Computed values

- LuAsO4 [I41/amd], Mo substituting for As, 1 in 8: PBE (remark: doubtful: it includes the strain energy of another functional's geometry) substitution energy -2.19 eV
- rhombohedral Al$_5$BN$_6$ [R3, rhombohedral]: BLYP calculated largest spacing between adjacent energy levels near the Fermi level 4.784 eV, calculated electronic gap between occupied and empty levels 4.784 eV
- monoclinic Cd$_2$Zn$_2$SiGeS$_8$ [C2/m, monoclinic]: r2SCAN orientationally averaged effective hole mass (harmonic average) 1.071 m_e, formation energy referenced to the Imma phases of CdZnGeS$_4$ and CdZnSiS$_4$ 0.360 meV/atom
- orthorhombic HfTa$_2$Si$_6$ [C222, orthorhombic]: r2SCAN lattice parameter along the a axis 4.842 angstrom, b 8.331 angstrom, lattice constant c 6.636 angstrom
- PbGeS3 [P21/c], sheet, 2 layers: rev-vdW-DF2 calculated minimum vertical band gap 1.803 eV [measured: bulk PbGeS3 (monoclinic, P21/c): band gap 2.57 eV]
- orthorhombic AgBiOCl$_2$ [Cmcm, orthorhombic]: LDA (remark: doubtful: differences from other cells or methods may come from unequal k-meshes, smearings or other settings) electron band mass 0.41 m_e
- In2Ga3AlP6 [Pm]: PET-OMat-S (machine-learned potential) arithmetic mean of the Voigt and Reuss shear moduli 40.24 GPa, E$_{Hill}$ 101.2 GPa, highest zone-center phonon frequency of the computed cell 412.7 cm⁻¹, formation energy referenced to the Pm phases of Ga$_5$AlP$_6$ and In$_5$AlP$_6$ 15.51 meV/atom, ν$_H$ 0.258, hardness (Vickers, empirical estimate) 6.076 GPa
- orthorhombic TaNbW$_2$Se$_8$ [Pmm2, orthorhombic], neutral Nb$_{\mathrm{W}}$ center (site 2 of 2), 24 atoms per supercell, pure elements as reference: LDA (remark: doubtful: it includes the strain energy of another functional's geometry) ΔE$_f$ -1.19 eV
- tetragonal GeSi$_5$N$_8$ [I$\bar{4}$, tetragonal], C$_{\mathrm{N}}$ center (next to 1 Ge and 2 Si), 1 out of 16: PBE+D3(BJ) net spin magnetization integrated over the cell 1 Bohr magnetons, largest local magnetic moment (spin contribution) 0.521 Bohr magnetons
- TaWMo$_2$Se$_8$, 2D sheet: PBEsol vacuum work function 5.43 eV
- monoclinic Au$_4$Pb$_2$As$_3$Sb [Cm, monoclinic]: RPBE density of states within about 0.4 eV of the Fermi energy 0.383 states/eV per atom
- monoclinic Bi$_4$SeS$_5$ [Pm, monoclinic], 2D sheet, 1-layer-thick film: revPBE+D3 (remark: doubtful) electron affinity 4.97 eV
- rhombohedral SnSb$_2$Te$_4$ [R$\bar{3}$m, rhombohedral]: HSE06 calculated energy gap 0.32 eV
- (0001) hexagonal germanium dioxide surface, 5.8 Å thick film: LDA electron affinity 6.54 eV
- rhombohedral V$_3$BiSb [R$\bar{3}$m, rhombohedral]: r2SCAN average volume per atom 18.3 Å3/atom
- (0001) trigonal Fe$_2$Ni surface [P$\bar{3}$m1, trigonal], 9.8 Å thick film: PBE net magnetization 2.06 μB per atom
- (110) chalcopyrite copper aluminum diselenide surface, 4.0 Å thick film: RPBE ionization energy 5.64 eV
- (10$\bar{1}$0) trigonal NiCu$_2$Al$_3$ surface [P$\bar{3}$m1, trigonal], 7.1 Å thick film: revPBE density of states within about 0.2 eV of the Fermi energy 0.363 states/eV per atom
- (100) monoclinic Pb$_2$Be$_2$MgS$_5$ surface [C2/m, monoclinic], 19.3 Å thick film: r2SCAN electron affinity 4.84 eV
- (11$\bar{2}$0) hexagonal RhCo surface [P$\bar{6}$m2, hexagonal], 6.5 Å thick film: PBE vacuum work function 4.09 eV
- alpha-silicon nitride, neutral Vac$_{\mathrm{N}}$ center (site 4 of 4), 28 atoms per supercell: mBJ net spin magnetization integrated over the cell 1 Bohr magnetons, largest local magnetic moment (spin contribution) 0.117 Bohr magnetons
- (100) tetragonal Cu$_2$CdTiS$_4$ surface [I$\bar{4}$2m, tetragonal], 13.6 Å thick film: PBEsol electron affinity 5.68 eV
- (111) vacancy-ordered double perovskite cesium hexachlorostannate surface, 18.6 Å thick film: revTPSS (remark: doubtful: it includes the strain energy of another functional's geometry) surface energy per unit area 0.04 J m⁻²
- Fe9Co7 [Pm-3m], Mn substituting for Fe (next to 8 Fe), 1 in 18: PBEsol density of states within about 0.4 eV of the Fermi energy 0.761 states/eV per atom, spin polarization around the Fermi energy -34.46 %, net spin magnetization integrated over the cell 71.83 Bohr magnetons, largest local magnetic moment (spin contribution) 2.696 Bohr magnetons
- monoclinic TiSnSSe$_3$ [Pm, monoclinic], 2D sheet, 1-layer-thick film: PBE+D3(BJ) density of states within about 0.2 eV of the Fermi energy 0.201 states/eV per atom
- (11$\bar{2}$0) rhombohedral Sn$_5$S$_2$Se$_3$ surface [R$\bar{3}$m, rhombohedral], 4.2 Å thick film: SevenNet-0 (machine-learned potential) surface energy per unit area 0.10 J m⁻²
- FeCoNi, (010) thin film, thickness: approx. 9 Å, indexing: ordered cell: PBEsol density of states within about 0.2 eV of the Fermi energy 1.175 states/eV per atom, spin polarization around the Fermi energy -68.47 %, largest local magnetic moment (spin contribution) 2.805 Bohr magnetons
- monoclinic Sn$_5$S$_9$Se [Cm, monoclinic]: PBE+D3(BJ) E$_{form}$ -0.51 eV per atom
- half-Heusler TaCoSb, neutral Co$_{\mathrm{Ta}}$ center, 24 atoms per supercell, pure elements as reference: PET-OMat-S (machine-learned potential) ΔE$_f$ -1.40 eV
- cubic Zn$_3$CdSe$_4$ [P$\bar{4}$3m, cubic]: r2SCAN (remark: doubtful: it includes the strain energy of another functional's geometry) E$_{form}$ -0.80 eV per atom
- Au2In3Sn [R3m], (11-20) surface, 4.6 Å film: PBE vacuum work function 4.00 eV
- monoclinic PtPd$_2$NiGe$_4$ [Pm, monoclinic]: PET-OMat-S (machine-learned potential) E$_{form}$ -0.41 eV per atom